Calculated properties

1. Mg$_{2}$RuH$_{6}$ in #225: HSE06 (remark: doubtful: it includes the strain energy of another functional's geometry) energy of formation -0.44 eV/atom
2. In$_{3}$Ga$_{3}$SSe$_{5}$ in #8: HISS computed band gap 1.87 eV
3. Ba$_{4}$ZnCdAs$_{4}$ in #8: PBEsol mean electron mass 0.13 m_e
4. Cs3KAu2AsP in Pm: HSE06 computed band gap 1.41 eV
5. Ta$_{2}$ZrTiN$_{4}$ in #156: PET-OMAD-S (machine-learned potential) volume 10.5 Å³/atom
6. SrLa$_{2}$HfO$_{6}$ in #146: MACE-MPA-0 (machine-learned potential) (remark: without LO-TO splitting) top optical phonon 590 cm-1
7. As$_{2}$TeSeCl$_{2}$ in #2: rVV10 bulk modulus 28 GPa
8. Na2CdZn3AlGaTe8 in P1: LDA computed band gap 1.28 eV
9. Ti$_{2}$Co$_{3}$Al in #166: r2SCAN volume 12.6 Å³/atom
10. ReMo$_{2}$S$_{3}$Se$_{2}$Te in #8: LDA density of states within about 0.4 eV of the Fermi level 0.456 states/eV per atom
11. Rb$_{2}$SCl$_{4}$IBr in #107: HSE06 volume 31.9 Å³/atom
12. Ca$_{2}$STe in #123: r²SCAN+rVV10 volume 27.8 Å³/atom
13. MgNbCu4 in F-43m: PBEsol volume 13.5 Å³/atom
14. Mg6TeS5 in Cm: PBEsol (remark: doubtful) hole mass (harmonic mean over directions) 0.955 m_e
15. Li$_{2}$H$_{6}$SO$_{3}$ in #38: LDA (remark: doubtful: it includes the strain energy of another functional's geometry) energy of mixing from LiH3O2 and LiH3S2 in the C2/m structure 7.005 meV/atom
16. Rb2MgI4 in I4/mmm: r2SCAN mean electronic relative permittivity 3.122, long-wavelength refractive index (mean over directions) 1.767, birefringence (extraordinary less ordinary index) -0.027